| compound | symmetry | system | method | remark | result |
|---|---|---|---|---|---|
| hexagonal In1 Mo3 Se3 | P63/m | conduction electrons | r²SCAN+SOC | The undoped crystal's own electrons and holes change the coefficient by 10 μV/K or more up to 10²⁰ per cm³ at 300 K, up to 10²⁰ at 600 K and up to 10²¹ at 900 K, and the second set's often at heavier doping and lower temperature too. Those values, of which some even have their sign reversed, hang on the overlap, and on giving electrons and holes the same relaxation time. r2SCAN can close a real gap. HSE06 gives these bands no gap | Seebeck coefficient at 900 K (doping 1e+18 per cm³) -4 μV/K; Seebeck coefficient at 900 K (doping 1e+19 per cm³) -4 μV/K; Seebeck coefficient at 900 K (doping 1e+20 per cm³) -4 μV/K; Seebeck coefficient at 900 K (doping 1e+21 per cm³) -15 μV/K |
| orthorhombic Co1 Cr1 Se2 | Pmm2 | evaluated at temperature T = 600 K | r²SCAN+rVV10 | - | cubic forces at classical thermal displacements percent of harmonic 29; four phonon percent of heat carrying phonons scattering 17; tunnelling percent of conductivity 1 |